r2SCAN+rVV10 run on PdCoO₂(0001) on top of TiSi₂(010) (Cmcm), fit 3 finished: work of separation per unit area = 5.45 J/m2, minimum atom–atom distance between film and substrate = 2.33 Å, contact potential difference (CPD) = -0.820 eV
r2SCAN+rVV10 run on HfSi(110) on top of SrS(100) (remark: this method failed a lab check: work of separation) finished: work of separation per unit area = 0.961 J/m2
r2SCAN+rVV10 run on CdTe(110) on top of SnO₂(100) finished: work of separation per unit area = 0.709 J/m2, minimum atom–atom distance between film and substrate = 2.24 Å, interface dipole barrier = -1.25 eV
r2SCAN+rVV10 run on Pt₂Si(112) on top of CdO(100) (remark: this method failed a lab check: work of separation) finished: work of separation per unit area = 1.62 J/m2